| compound | case | theory | remark | result |
|---|---|---|---|---|
| O2 adsorbed on Ru(0001) precovered with 2.0 tmm per nm² | 1.02 nm² cell, tmm: trimethylenemethane | rev-vdW-DF2 | an adsorbed state may be short-lived; it may split as it lands | q$_{ads}$ (Bader) -0.97 e; adsorbate-induced work function change 0.26 eV; maximum harmonic vibrational wavenumber of the adsorbate 528 cm⁻¹ |
| SiH2OC(CH3)(CHC(CH3)(O)) adsorbed on Mo(111) | - | rev-vdW-DF2 | some starts fell apart, so it may be short-lived | q$_{ads}$ (Bader) -1.64 e; work function shift on adsorption at 1 adsorbate per 1.2 nm² -0.29 eV; maximum harmonic vibrational wavenumber of the adsorbate 3030 cm⁻¹ |
| MeSO3H adsorbed on α-cristobalite SiO2(101) with 2.4 OSiMe3 and 2.4 OH per nm² | adsorbed without dissociation, 0.61/nm² | r²SCAN+rVV10 | distant slab atoms move, so it may depend on the cell's size; one of several forms of this termination | adsorbate net charge from Bader analysis -0.03 e; adsorption-induced vacuum level shift 0.08 eV |
| Hf(OtBu)4 adsorbed on β-Si3N4(0001) with 6.0 NH2 and 6.0 NH per nm² | adsorbed without dissociation, 0.67/nm² | r²SCAN+rVV10 | - | adsorbate net charge from Bader analysis -0.02 e; adsorption-induced vacuum level shift -0.35 eV |